Simulation summary

r²SCAN with spin-orbit coupling run on cubic SnPb₃Te₄ [Pm3̄m, No. 221] finished: E_inv (r2SCAN, negative for inverted bands) = -0.51 eV
r²SCAN with spin-orbit coupling run on orthorhombic Ga₂SrTe₄ [Cccm, No. 66] finished: E_inv (r2SCAN, negative for inverted bands) = 1.09 eV